1. LaNiBi [P63/mmc], indium substituting for bismuth, 1 out of 12: PBEsol substitutional energy 1.0 eV